Relaxed structures from a DFT study of Cu on Al's site at the P core of the 30° Shockley partial in AlP (F-43m)

They can include metastable forms and reference structures, such as a clean host or a free molecule. Learned potentials proposed many of the starting structures, and made any amorphous part.

The defect in the dipole's cell (Al287CuP288, net moment 2 μB), relaxed in r2SCAN:
576
Lattice="20.7067 -18.9869 0.9243 19.6401 18.9869 -0.847 0 0 15.4947" pbc="T T T"
P 12.064 9.068 -0.372
Al 14.316 9.851 -0.255
Al 27.74 9.875 -0.302
P 16.588 5.906 -0.208
P 23.318 5.913 -0.171
Al 18.828 6.693 -0.173
Al 25.544 6.705 -0.224
P 18.812 9.066 -0.186
P 25.518 9.071 -0.226
Al 21.05 9.856 -0.178
P 14.346 12.232 -0.23
Al 16.597 13.019 -0.154
Al 23.29 13.02 -0.17
Al 23.38 3.545 -0.116
P 21.057 12.228 -0.143
P 16.663 15.395 -0.069
P 23.317 15.39 -0.095
Al 21.275 0.384 0.027
Al 18.916 16.201 -0.043
P 12.469 -0.508 0.071
Al 25.95 -2.767 0.217
Al 12.568 -2.83 0.297
P 28.296 -6.709 0.367
P 30.56 -3.476 0.362
Al 10.358 -6.067 0.456
Al 30.541 -5.881 0.456
P 10.398 -3.751 0.471
P 8.101 -6.761 0.579
Al 5.895 -2.786 0.691
Al 32.835 -2.758 0.778
P 5.93 -0.407 0.833
Al 3.777 0.427 0.928
P 39.811 -0.409 1.025
Al 37.598 0.396 1.08
P 33.044 -0.386 1.151
P 4.083 2.784 1.16
Al 6.365 3.548 1.221
P 6.418 5.922 1.321
Al 33.344 3.634 1.407
P 33.356 5.988 1.453
Al 8.687 6.667 1.481
Al 10.942 9.882 1.543
P 11.019 2.688 1.579
P 31.106 2.936 1.596
P 13.208 5.901 1.634
Al 28.878 6.767 1.599
P 28.869 9.121 1.62
P 9.235 -0.599 1.659
Al 13.252 3.521 1.695
P 26.669 5.932 1.709
Al 15.453 6.69 1.715
P 15.446 9.068 1.695
Al 17.69 9.855 1.749
Al 24.4 9.857 1.719
P 17.782 2.753 1.811
P 24.504 2.756 1.827
Al 20.016 3.539 1.829
Al 26.715 3.564 1.759
P 19.959 5.91 1.772
Al 22.192 6.698 1.765
P 22.168 9.068 1.756
P 17.711 12.23 1.784
P 24.397 12.224 1.752
Al 19.952 13.023 1.803
P 29.048 -0.41 1.922
Al 11.364 0.349 1.946
Al 24.64 0.389 1.939
P 20.006 15.397 1.887
Al 22.246 16.204 1.868
P 15.695 -0.406 2.003
P 22.423 -0.409 1.967
Al 17.917 0.387 1.968
Al 31.109 0.648 1.977
P 18.096 -16.216 2.122
Al 20.332 -15.416 2.086
P 20.329 -3.561 2.102
Al 15.846 -2.77 2.134
Al 22.561 -2.776 2.106
P 20.394 -13.044 2.164
Al 22.637 -12.256 2.172
Al 15.948 -12.229 2.222
P 22.658 -9.881 2.2
Al 18.177 -9.083 2.204
Al 24.904 -9.098 2.24
P 18.154 -6.715 2.189
P 24.896 -6.722 2.214
Al 20.387 -5.93 2.17
P 27.103 -3.556 2.194
Al 29.349 -2.758 2.243
P 15.944 -9.866 2.251
Al 13.679 -5.951 2.28
Al 27.142 -5.934 2.281
P 13.641 -3.592 2.253
Al 9.23 -2.896 2.323
P 29.409 -9.922 2.374
Al 11.468 -9.103 2.381
P 11.454 -6.747 2.416
P 31.669 -6.708 2.421
Al 6.983 -5.977 2.526
Al 33.93 -5.954 2.621
P 7 -3.617 2.582
Al 7.243 0.391 2.647
P 33.985 -3.574 2.704
Al 36.259 -2.794 2.799
P 2.747 -0.407 2.876
Al 0.539 0.402 2.926
P 36.469 -0.421 2.996
Al 34.275 0.391 3.073
P 7.538 2.718 3.146
P 34.406 2.77 3.311
Al 32.242 6.756 3.412
Al 9.832 3.443 3.455
Al 29.996 3.7 3.544
P 9.818 5.844 3.451
P 29.993 6.037 3.532
Al 12.062 6.676 3.55
P 12.066 9.07 3.504
Al 25.546 6.717 3.649
P 25.524 9.083 3.647
Al 14.315 9.857 3.621
Al 27.749 9.889 3.57
P 14.339 12.24 3.647
P 14.398 2.745 3.68
P 27.833 2.774 3.696
Al 16.644 3.534 3.734
P 16.59 5.907 3.668
P 23.321 5.917 3.701
Al 18.831 6.694 3.703
P 18.816 9.068 3.689
Al 21.054 9.859 3.697
P 21.068 12.234 3.731
Al 16.591 13.02 3.722
Al 23.304 13.029 3.704
Al 27.927 0.399 3.849
P 21.155 2.754 3.775
Al 23.376 3.548 3.755
P 16.647 15.396 3.813
P 23.36 15.406 3.778
Al 18.898 16.198 3.834
P 19.076 -0.406 3.9
P 25.732 -0.412 3.908
Al 14.53 0.383 3.92
Al 21.291 0.387 3.888
P 21.431 -16.212 4.019
Al 23.681 -15.415 4.028
Al 19.201 -2.772 4.031
P 12.277 -0.414 4.044
Al 16.995 -15.414 4.074
P 17.043 -13.041 4.147
P 23.751 -13.042 4.112
Al 19.279 -12.25 4.109
P 19.291 -9.878 4.139
Al 21.53 -9.091 4.133
P 21.514 -6.719 4.115
Al 17.034 -5.932 4.129
Al 23.755 -5.938 4.138
P 16.981 -3.566 4.065
P 23.7 -3.567 4.064
Al 25.937 -2.776 4.1
Al 26.004 -12.261 4.173
P 26.034 -9.881 4.19
Al 14.83 -9.091 4.203
P 14.81 -6.731 4.2
P 28.297 -6.708 4.241
P 30.571 -3.481 4.239
Al 12.495 -2.774 4.163
P 12.602 -9.881 4.288
Al 28.288 -9.101 4.287
Al 10.31 -5.915 4.34
Al 30.545 -5.889 4.33
P 10.261 -3.515 4.361
P 8.096 -6.736 4.452
Al 5.963 -2.791 4.561
Al 32.857 -2.777 4.639
P 6.221 -0.415 4.662
Al 3.961 0.393 4.776
P 39.746 -0.411 4.91
P 33.147 -0.42 5.002
Al 37.537 0.398 4.973
Al 31.085 0.65 4.954
P 4.118 2.765 5.024
Al 6.386 3.538 5.08
P 6.427 5.916 5.183
Al 33.351 3.632 5.273
P 33.357 5.987 5.333
P 31.122 2.92 5.445
Al 8.688 6.675 5.355
Al 10.943 9.887 5.419
P 10.982 2.679 5.495
P 13.201 5.893 5.516
Al 28.873 6.776 5.486
P 28.868 9.128 5.495
Al 13.243 3.511 5.592
Al 26.702 3.57 5.625
P 19.965 5.912 5.646
P 26.664 5.937 5.581
Al 15.451 6.688 5.592
Al 22.197 6.699 5.639
P 15.445 9.066 5.567
P 22.17 9.068 5.63
Al 17.691 9.854 5.623
Al 24.402 9.855 5.595
P 24.395 12.221 5.631
P 17.799 2.757 5.687
P 24.493 2.758 5.698
Al 20.03 3.543 5.705
P 17.712 12.229 5.655
Al 19.954 13.024 5.674
Al 22.249 16.208 5.728
P 15.739 -0.408 5.829
P 22.399 -0.412 5.846
P 29.143 -0.375 5.774
Al 17.951 0.39 5.818
Al 24.607 0.39 5.827
P 20.01 15.398 5.751
P 18.079 -16.216 6
Al 20.319 -15.415 5.963
P 20.387 -13.043 6.039
Al 22.63 -12.248 6.047
Al 20.385 -5.932 6.048
P 20.325 -3.563 5.982
Al 15.852 -2.774 5.99
Al 22.556 -2.777 5.983
Al 15.948 -12.23 6.1
P 15.944 -9.866 6.135
P 22.656 -9.875 6.073
Al 18.177 -9.084 6.082
Al 24.903 -9.092 6.116
P 18.152 -6.716 6.069
P 24.899 -6.715 6.088
Al 13.682 -5.944 6.135
P 13.637 -3.579 6.077
P 27.116 -3.544 6.066
Al 29.363 -2.733 6.115
Al 11.246 0.371 6.069
P 29.41 -9.917 6.245
Al 11.47 -9.106 6.225
P 11.459 -6.751 6.225
Al 27.146 -5.925 6.155
P 31.668 -6.705 6.298
Al 6.982 -5.986 6.413
Al 9.205 -2.887 6.424
Al 33.925 -5.941 6.502
P 6.982 -3.627 6.495
P 33.969 -3.558 6.598
Al 36.242 -2.781 6.681
P 2.771 -0.4 6.681
Al 7.126 0.416 6.73
Al 0.555 0.402 6.754
P 36.401 -0.405 6.894
Al 34.187 0.425 7.012
P 7.504 2.754 7.04
P 9.216 -0.579 7.103
P 34.388 2.79 7.197
P 9.81 5.867 7.329
Al 32.234 6.766 7.289
Al 9.809 3.472 7.364
Al 29.991 3.644 7.408
P 29.998 6.002 7.396
Al 12.06 6.687 7.429
P 12.066 9.078 7.378
Al 27.743 9.877 7.449
P 16.599 5.92 7.542
Al 25.546 6.707 7.53
P 25.521 9.073 7.524
Al 14.318 9.86 7.494
P 14.346 12.241 7.516
P 14.429 2.755 7.555
P 27.814 2.785 7.557
Al 23.382 3.546 7.637
Al 16.663 3.55 7.608
P 23.32 5.915 7.578
Al 18.839 6.701 7.578
P 18.817 9.072 7.563
Al 21.054 9.858 7.572
P 21.059 12.23 7.606
Al 16.597 13.025 7.593
Al 23.292 13.02 7.58
Al 27.961 0.425 7.675
P 21.158 2.753 7.656
P 16.66 15.4 7.678
P 23.316 15.39 7.654
Al 18.914 16.204 7.704
P 19.059 -0.402 7.784
P 25.757 -0.402 7.756
Al 14.696 0.398 7.779
Al 21.28 0.385 7.774
P 21.436 -16.213 7.883
Al 23.688 -15.417 7.888
P 16.964 -3.559 7.941
P 23.706 -3.562 7.936
Al 19.19 -2.77 7.906
P 12.532 -0.437 7.888
Al 16.983 -15.415 7.954
P 17.042 -13.043 8.023
P 23.753 -13.044 7.976
Al 19.277 -12.25 7.985
Al 26.008 -12.269 8.04
P 19.294 -9.879 8.013
Al 21.532 -9.091 8.009
P 21.517 -6.719 7.989
Al 17.023 -5.927 8.004
Al 23.757 -5.934 8.012
Al 12.564 -2.808 8.038
Al 25.943 -2.766 7.97
P 26.034 -9.887 8.061
Al 14.817 -9.078 8.079
P 14.791 -6.71 8.077
P 28.294 -6.708 8.114
P 30.561 -3.48 8.115
P 12.583 -9.856 8.165
Al 28.285 -9.099 8.16
Al 10.365 -6.068 8.209
Al 30.541 -5.881 8.205
P 10.403 -3.746 8.221
P 8.105 -6.757 8.327
Al 5.893 -2.79 8.444
Al 32.832 -2.728 8.534
P 5.941 -0.409 8.582
Al 3.784 0.427 8.676
P 39.797 -0.406 8.768
Al 37.576 0.394 8.823
P 32.994 -0.366 8.903
P 4.085 2.784 8.904
Al 6.365 3.55 8.972
P 6.418 5.926 9.066
Al 33.312 3.623 9.162
P 33.352 5.982 9.203
Al 8.681 6.687 9.235
P 11.024 2.715 9.345
P 31.086 2.919 9.319
Al 10.942 9.89 9.295
P 9.276 -0.58 9.38
P 13.213 5.915 9.386
Al 28.883 6.767 9.353
P 15.449 9.077 9.442
P 28.873 9.123 9.369
Al 13.264 3.538 9.46
Al 26.726 3.558 9.52
P 19.967 5.915 9.522
P 26.674 5.929 9.458
Al 15.459 6.7 9.466
Al 22.199 6.702 9.516
P 22.174 9.072 9.505
Al 17.693 9.861 9.498
Al 24.406 9.861 9.47
P 17.712 12.236 9.531
P 24.404 12.229 9.501
P 29.006 -0.422 9.612
P 17.798 2.76 9.567
P 24.51 2.757 9.578
Al 20.029 3.545 9.583
Al 19.954 13.027 9.552
P 20.008 15.401 9.634
Al 22.248 16.206 9.618
P 22.424 -0.408 9.717
Al 17.951 0.394 9.722
Al 24.642 0.388 9.694
Al 20.324 -15.418 9.833
P 15.741 -0.399 9.76
Al 11.394 0.39 9.784
P 18.087 -16.219 9.869
P 20.391 -13.046 9.912
Al 22.634 -12.257 9.92
P 22.656 -9.883 9.947
P 18.154 -6.716 9.936
Al 20.387 -5.93 9.918
P 20.329 -3.561 9.85
P 27.094 -3.562 9.94
Al 15.851 -2.764 9.881
Al 22.561 -2.775 9.855
Al 31.062 0.645 9.914
Al 15.941 -12.233 9.972
P 15.944 -9.868 9.999
Al 18.176 -9.084 9.952
Al 24.901 -9.099 9.989
P 24.892 -6.725 9.962
Al 13.676 -5.923 10.028
Al 27.137 -5.935 10.029
P 13.633 -3.554 10.003
Al 29.332 -2.741 9.981
P 29.407 -9.908 10.119
Al 11.47 -9.094 10.133
Al 9.241 -2.88 10.078
P 11.457 -6.735 10.171
P 31.669 -6.701 10.171
Al 6.991 -5.97 10.277
P 7.011 -3.608 10.33
Al 33.929 -5.944 10.369
Al 7.261 0.401 10.391
P 33.984 -3.566 10.452
Al 36.254 -2.785 10.547
P 2.75 -0.405 10.622
P 36.46 -0.415 10.741
Al 0.538 0.401 10.668
Al 34.245 0.369 10.83
P 7.542 2.727 10.885
P 34.39 2.758 11.059
Al 9.836 3.467 11.237
P 9.812 5.867 11.19
Al 32.24 6.755 11.16
Al 30.031 3.683 11.295
P 29.995 6.03 11.281
Al 12.058 6.681 11.305
P 12.066 9.075 11.253
Al 27.756 9.896 11.321
P 14.407 2.75 11.428
P 27.857 2.758 11.443
P 16.593 5.912 11.417
Al 25.554 6.718 11.4
P 18.818 9.073 11.436
P 25.531 9.087 11.396
Al 14.315 9.86 11.37
Al 21.056 9.864 11.445
P 14.34 12.242 11.393
P 21.164 2.756 11.529
Al 16.644 3.54 11.484
Al 23.387 3.548 11.508
P 23.328 5.919 11.451
Al 18.833 6.699 11.452
P 21.072 12.238 11.478
Al 16.591 13.023 11.47
Al 23.309 13.035 11.453
P 23.37 15.411 11.526
Al 21.306 0.388 11.646
Al 27.965 0.373 11.586
P 16.647 15.399 11.559
Al 18.897 16.201 11.581
P 19.092 -0.404 11.659
P 25.746 -0.409 11.658
Al 14.535 0.382 11.657
P 21.429 -16.212 11.763
Al 16.975 -15.421 11.82
Al 23.681 -15.416 11.774
P 16.983 -3.565 11.812
P 23.7 -3.566 11.812
Al 19.203 -2.771 11.779
Al 25.937 -2.771 11.846
P 17.04 -13.046 11.893
P 23.752 -13.043 11.858
Al 19.276 -12.252 11.856
Al 26.005 -12.26 11.921
P 19.291 -9.879 11.886
P 26.035 -9.88 11.937
Al 14.83 -9.086 11.947
Al 21.53 -9.092 11.881
P 14.81 -6.725 11.94
P 21.514 -6.72 11.863
Al 17.035 -5.929 11.875
Al 23.755 -5.937 11.886
Al 12.5 -2.696 11.928
P 12.303 -0.34 11.86
P 12.604 -9.88 12.035
Al 28.288 -9.095 12.038
P 28.299 -6.703 11.988
P 30.574 -3.464 11.978
Al 10.315 -5.883 12.093
Al 30.545 -5.87 12.075
P 10.273 -3.478 12.117
P 8.106 -6.725 12.202
Al 5.976 -2.78 12.315
Al 32.867 -2.758 12.393
P 6.242 -0.407 12.411
Al 3.975 0.394 12.523
Al 31.126 0.645 12.517
P 39.749 -0.409 12.654
Al 37.539 0.397 12.713
P 33.193 -0.43 12.8
P 4.116 2.765 12.769
Al 6.386 3.535 12.825
P 6.429 5.916 12.929
Al 33.34 3.629 13.02
P 33.362 5.986 13.078
Al 8.691 6.676 13.105
P 10.931 2.597 13.186
P 31.134 2.899 13.209
Al 28.88 6.769 13.233
P 28.87 9.123 13.244
Al 10.942 9.89 13.167
Al 13.167 3.458 13.318
P 13.188 5.863 13.258
P 26.672 5.929 13.329
Al 15.434 6.673 13.337
P 15.44 9.056 13.314
Al 24.405 9.862 13.341
P 17.796 2.756 13.435
Al 26.724 3.558 13.365
P 19.966 5.913 13.393
Al 22.198 6.702 13.386
P 22.174 9.072 13.377
Al 17.685 9.849 13.369
P 17.711 12.226 13.401
P 24.405 12.231 13.378
Al 19.953 13.023 13.42
P 29.193 -0.356 13.524
P 24.508 2.756 13.45
Al 20.026 3.543 13.453
P 20.011 15.398 13.497
Al 22.251 16.209 13.474
P 15.739 -0.41 13.574
P 22.416 -0.409 13.605
Al 17.945 0.389 13.569
Al 24.631 0.387 13.58
P 18.078 -16.216 13.742
Al 20.317 -15.415 13.708
P 20.328 -3.561 13.731
Al 15.847 -2.772 13.736
Al 22.559 -2.776 13.732
P 20.389 -13.043 13.785
Al 15.949 -12.229 13.844
Al 22.631 -12.249 13.793
P 22.657 -9.876 13.82
Al 18.178 -9.081 13.829
P 18.153 -6.714 13.816
P 24.902 -6.715 13.835
Al 20.386 -5.93 13.795
P 13.637 -3.582 13.817
P 27.122 -3.541 13.81
Al 29.364 -2.705 13.847
Cu 11.207 0.347 13.822
P 15.946 -9.864 13.877
Al 24.905 -9.092 13.864
Al 13.682 -5.941 13.875
Al 27.148 -5.921 13.901
P 29.41 -9.915 13.994
Al 11.469 -9.103 13.97
P 11.459 -6.747 13.97
P 31.667 -6.7 14.043
Al 6.992 -5.964 14.16
P 7.01 -3.602 14.245
Al 9.233 -2.804 14.185
Al 33.927 -5.948 14.251
P 33.977 -3.569 14.344
Al 36.247 -2.782 14.43
P 2.774 -0.399 14.423
Al 0.559 0.402 14.497
Al 7.155 0.412 14.494
P 36.437 -0.409 14.655
Al 34.232 0.426 14.743
P 7.492 2.757 14.787
P 9.267 -0.505 14.892
P 34.402 2.791 14.941
Al 32.237 6.766 15.028
Al 9.814 3.427 15.052
Al 30.01 3.638 15.139
P 9.809 5.841 15.071
P 30.004 5.996 15.15
Al 12.052 6.672 15.166
P 14.398 2.729 15.283
P 27.831 2.783 15.313
Al 16.631 3.532 15.345
Al 28.006 0.425 15.412
P 21.156 2.752 15.401
P 19.052 -0.403 15.536
P 25.792 -0.4 15.518
Al 14.616 0.363 15.496
P 21.438 -16.212 15.628
Al 23.69 -15.418 15.634
Al 16.993 -15.412 15.7
P 23.755 -13.044 15.723
Al 19.281 -12.248 15.732
P 21.52 -6.717 15.736
P 16.962 -3.559 15.689
P 23.711 -3.56 15.684
Al 19.187 -2.77 15.653
P 17.046 -13.039 15.768
Al 26.011 -12.272 15.786
P 19.296 -9.877 15.76
P 26.036 -9.889 15.809
Al 14.819 -9.081 15.821
Al 21.534 -9.089 15.756
P 14.792 -6.716 15.817
Al 17.022 -5.926 15.751
Al 23.76 -5.933 15.758
P 12.584 -9.857 15.908
Al 28.288 -9.102 15.909
